First-principles data

compound; symmetry; theory; mean atomic volume [Å³ per atom]
InGa4PBi4; R3m, no. 160; hybrid DFT (HSE06); 30.8